First-principles data

Co4V2Si3Ge (Amm2) / r2SCAN / magnetic moment per atom 0.5 μB/atom
Pt₃Ag₂(101̄1) slab (No. 166), film 7.2 angstroms in thickness / r2SCAN+SOC / vacuum work function 5.0 eV
ZrRu₂SiGe (No. 107) / HSE06 / compression modulus 199 GPa
PtCo₃Ge₄ (No. 6) / PBEsol / mean atomic volume 14 Å³/atom
TaAu, thin (101)-oriented layer, ≈8-Å-thick layer, film plane {221} in the underlying cubic frame, outermost Au exchanged for Pd / PBEsol / near-Fermi-level density of states (DOS, window half-width ≈ 0.2 eV) 0.489 states/eV per atom
CaZnGa3 (I4mm), (100) surface, 8.3 Å film / HSE06 / vacuum work function 4.0 eV
PdAu4Ag3 (I4/mmm), (100) surface, 6.1 Å film / r2SCAN / near-Fermi-level density of states (DOS, window half-width ≈ 0.2 eV) 0.295 states/eV per atom
Ti₅WZn₂ (No. 139) / r2SCAN / mean atomic volume 16 Å³/atom
Ge₇S₃Se₄ (No. 8), neutral missing Ge atom (V_Ge) (site 5 of 7), 42-atom simulation cell, with respect to the elemental phases / PBEsol / E_f 0.5 eV
LuScO₂(112̄0) slab (No. 166), film 8.6 angstroms in thickness / MS-B86bl (remark: doubtful: it includes the strain energy of another functional's geometry) / surface energy σ 1.1 J/m²
VTe₂ (No. 160), 2D slab, 1-layer / r2SCAN+D3(BJ) / maximum local spin moment 1.240 μ_B
InAl₈ (No. 139), neutral In on the Al site (In_Al) (next to 10 Al and 2 In), 27-atom simulation cell, Al-rich chemical potentials / PET-OMat-S (machine-learned potential) / E_f -0.1 eV
Ba4Bi2O (P21/m), neutral Ba vacancy (site 3 of 3), 28-atom cell / r2SCAN (remark: doubtful: the moment doesn't fit the electron count, so bands are partly filled on this k-mesh) / net μ_spin per cell 1.233 μ_B / maximum local spin moment 0.299 μ_B
CaPdBi, thin (110)-oriented layer, with a thickness of about 7 Å / HSE12 / calculated bandgap 0.0 eV
Cu₆SeS₃Cl₄ (No. 146) / MACE-MPA-0 (machine-learned potential) / VRH shear modulus G 9.64 GPa / Hill Young's modulus EH 26.87 GPa / maximum zone-centre vibrational frequency of the computational cell 336.5 cm^-1 / energy of mixing ΔE_mix (reference states: Cu₃Se₂Cl₂ and Cu₃S₂Cl₂, both in space group I213) 2.281 meV/atom / Hill-averaged Poisson ratio 0.394 / speed of sound (longitudinal, polycrystalline) 3.801 km/s
TaWCo₄(101̄0) slab (No. 164), film 12.1 angstroms in thickness / EAM (force field) / surface energy σ 2.5 J/m²
L12 CrNi₃, neutral Ni on the Cr site (Ni_Cr), 32-atom simulation cell, Cr-rich chemical potentials / PBEsol / E_f 0.0 eV
WPtNi (I4mm) / PET-OMat-S (machine-learned potential) / mean atomic volume 14 Å³/atom
In7GaSe7S (Pm), neutral In vacancy (site 5 of 7), 32-atom cell / rVV10 / calculated largest energy gap near the Fermi level 0.266 eV / calculated occupied-unoccupied gap 0.000 eV
La₄Zn₂In(0001) slab (No. 166), film 8.4 angstroms in thickness / HSE03 / near-Fermi-level density of states (DOS, window half-width ≈ 0.2 eV) 1.318 states/eV per atom
MgNb₂Rh₃(110) slab (No. 123), film 6.2 angstroms in thickness / BEEF-vdW / vacuum work function 4.6 eV
Ti₄TaRu₅ (No. 123) / PBEsol / ΔHf -0.7 eV/atom
BaSrCaLaTe₄ (No. 10) / PET-OMAD-S (machine-learned potential) / transverse acoustic velocity vT in polycrystalline form 1.868 km/s / Debye temperature ΘD from the average sound velocity 189.6 K
AgBSe₂ (No. 122) / r2SCAN (remark: doubtful) / directional harmonic mean hole mass ⟨1/mh*⟩⁻¹ 0.382 m0
Sc₄TiO₄Se₄(110) slab (No. 12), film 10.1 angstroms in thickness / r2SCAN / calculated bandgap 0.7 eV
CdZn2O3 (Cc), (010) surface, 10.1 Å film / r2SCAN / surface energy σ 1.0 J/m²
ZrPdIn₂(001) slab (No. 63), film 13.9 angstroms in thickness / r2SCAN-L / vacuum work function 4.1 eV
V2W5 (C2/m) / PBEsol / compression modulus 289 GPa
Zr₂Rh₂₅ (No. 71), dopants on nearby sites / LDA (remark: doubtful: it includes the strain energy of another functional's geometry) / energy change ΔE on forming the pair from isolated defects 0.382 eV
LiLuTe₂(112̄0) slab (No. 164), film 4.2 angstroms in thickness / HSEsol / CBM depth below vacuum 3.7 eV
MgSnO₂ (No. 25), 2D slab, 2-layer slab / r2SCAN (remark: doubtful) / ionization energy 3.9 eV
ScPdSi (No. 157) / BEEF-vdW / near-Fermi-level density of states (DOS, window half-width ≈ 0.4 eV) 0.551 states/eV per atom